According to r2SCAN+rVV10, MgBr<sub>2</sub>(0001) (P-3m1) grown on HgCdTe<sub>2</sub>(100) (P-4m2) [zincblende (110)], coincidence cell 4 has a work of separation of 0.147 J/m², a shortest interfacial contact distance of 3.82 Å and an interface dipole Δ of -0.0575 eV.